Calculations on 1T-PdTe₂ with vdW-DF-cx yield a barrier to sliding of 18.94 meV/Å².
With r2SCAN+rVV10, we obtain for CsCu₂Si (cesium copper silicide) (P6₃/mmc, #194) an energy above competing phases of 55 meV/atom and a states at Fermi level of 0.43 per eV per atom.
Calculations on La₄NiN (lanthanum nickel nitride) (C2/m, #12) with r2SCAN meta-GGA yield a density of 6.58 g/cm³, an energy above competing phases of 60 meV/atom, a cohesive energy of 4.77 eV/atom and a states at Fermi level of 0.93 per eV per atom.
With r2SCAN meta-GGA, we obtain for Pb₂CdF₆ (lead cadmium fluoride) (C2/c, #15) a formation energy of -2.52 eV/atom.
Calculations on Si: silicon with 1 Ni, 1 P and 2 H added, and 2 Si removed, structure fb778c with our DFT code (PBEsol) yield an energy from the start of -0.39 eV.
Calculations on intermetallic Ca₅Pt₂Sn (I4/mcm, #140) with r2SCAN meta-GGA yield a magnetic moment of 0.00 μB/atom.
With r2SCAN meta-GGA, we obtain for the (001) surface of TaO(AsO4) (P212121) a surface energy of 1.16 J/m2.
Calculations on the (310) facet of intermetallic IrZn (Pm3̄m, #221) with r2SCAN meta-GGA yield a work function of 4.59 eV.
Calculations on Lu₃InTe₅ (lutetium indium telluride) (P2₁/m, #11) with r2SCAN+rVV10 yield a volume of 32.5 Å³/atom.
With HSE06 hybrid DFT, we obtain for RbPbBr₃ (rubidium lead bromide) (Pnma, #62) a theoretical least direct gap of 3.76 eV.
Calculations on AgNO3 (R-3c) with r2SCAN meta-GGA yield a formation energy of -0.29 eV/atom. As measured, AgNO3 (Pbca) has a formation enthalpy of -123.6 kJ/mol (298 K).
Calculations on Ra3CoScO6 (Cmcm) with r2SCAN meta-GGA yield a largest atomic moment of 2.70 μB, a magnetisation of 0.00 T and a lead of parallel spins over the best other order of -7.1 meV per magnetic atom.
With HSE (33% exact exchange) defect energies in mass action, we obtain for a crystal of SnS with lithium doping of 10^15.8 per cm³, thermally annealed at 275 °C following 400 °C growth at anion share 1 under hydrogen at 10^−2.5 bar (remark: hydrogen from H2 or its compound with the anion, whichever gives it the lower chemical potential) a log10 of the holes per cm³ of 18.69, a log10 of the compensating charge per cm³ of 12.02, a log10 of the solubility per cm³ of 19.68 and a supersaturation of -0.667 eV.
Calculations on the (112̄0) facet of hexagonal YAlO₃ with r2SCAN+rVV10 yield a surface energy of 1.27 J/m2.
Calculations on the (102) facet of PoOI₂ (P2₁/m, #11) with r2SCAN+rVV10 yield a surface energy of 0.20 J/m2.
Calculations on HF/trifluoroacetic acid at 260 °C and 20000 Pa with PySCF (B3LYP, small basis) (remark: the pressure is the additive's, beside 1,000 Pa of HF) yield a helper's saddle energy on nitride of -0.44 eV, a helper's share of the nitride's rate of 0.91, a helper's saddle energy on oxide of 0.10 eV, a log10 of the nitride's etch rate in nm/min of -1.05 and a log10 of the selectivity for nitride of 2.77.
Calculations on MoS₂ with Nb impurities at 10^20.7 cm⁻³, grown at 700 °C under conditions corresponding to 0.7 on a scale from anion-poor (0) to anion-rich (1) with VASP (PBEsol with hybrid band edges) (remark: in holes, at the solubility limit) yield a log10 of the doping limit per cm³ of 19.44.
With DFT-LDA, we obtain for intermetallic Sr₃Y₂Pd₅ (P4/mmm, #123) a volume of 22.0 Å³/atom.
Calculations on Rb₂CdO₂ (rubidium cadmium oxide) (Pbcn, #60) with r2SCAN meta-GGA yield a density of 4.94 g/cm³, an energy above competing phases of -23 meV/atom and a cohesive energy of 2.90 eV/atom.
Calculations on intermetallic La₂Os (Pnnm, #58) with DFT (PBE) yield a formation energy of -0.09 eV/atom.
With PET-MAD, we obtain for the (111) facet of Cu3Au-type Pt₃Pb a transition-state energy for splitting H2S by a learned potential, which relaxed the structures of -0.63 eV, an adsorption energy of whole H2S by a learned potential, which relaxed the structures of -0.66 eV and an energy of H2S's fragments side by side by a learned potential, which relaxed the structures of -0.98 eV.
With r2SCAN meta-GGA, we obtain for Y₂ThGe₂ (yttrium thorium germanide) (P4/mbm, #127) a formation energy of -0.77 eV/atom.
Calculations on the (001) facet of reidite-type HfSiO₄ with r2SCAN+rVV10 yield an ionization potential of 7.80 eV.
Calculations on a Se dopant on a Br site (Se(Br)) in CsPdBr₃ (cesium palladium bromide) (P2₁/c, #14) with r2SCAN+rVV10 yield a defect's Huang-Rhys factor of 24.8.
Calculations on BaCu₄Se₃ (barium copper selenide) (Cmcm, #63) (element: Cu, temperature: 600, vacancies: 0) with PET-MAD corrected by r2SCAN, by classical dynamics yield a log tracer diffusion coefficient of Cu (or its upper limit) at 600 K in the perfect crystal of -6.18 log₁₀ of cm²/s.
With DFT (PBE), we obtain for CsAlSi (cesium aluminum silicide) (P4/nmm, #129) a volume of 37.3 Å³/atom.
Calculations on LiCoO₂ (lithium cobalt oxide) (Fd3̄m, #227) with r2SCAN meta-GGA yield a theoretical band gap of 1.96 eV.
With r2SCAN meta-GGA, we obtain for GaN: GaN with 2 Ga and 1 Mg added, in charge state +2, structure 30cc0e an energy from the start of -0.81 eV.
With r2SCAN+rVV10, we obtain for Cs₃ScBr₆ (cesium scandium bromide) (C2/c, #15) a formation energy of -2.07 eV/atom.
Calculations on AcPt₃S₄ (actinium platinum sulfide) (Pm3̄n, #223) with r2SCAN+rVV10 yield a volume of 19.5 Å³/atom.
With DFT (PBE), we obtain for SrNi₂Ge₂ (strontium nickel germanide) (I4/mmm, #139) a formation energy of -0.51 eV/atom.
With r2SCAN, harmonic, we obtain for Ac8(AsO3)7(AsO4) (P1) a lowest optical phonon at Γ (negative if imaginary) by r2SCAN of 45 cm⁻¹, a highest phonon at Γ without the LO shift by r2SCAN of 901 cm⁻¹, a lowest phonon among the waves that double the cell (negative if imaginary) by r2SCAN of 29 cm⁻¹, a most imaginary phonon (negative, or 0 if there is none) by r2SCAN of 0 cm⁻¹, a top of the phonon spectrum by r2SCAN of 909 cm⁻¹ and a mean phonon frequency by r2SCAN of 314 cm⁻¹.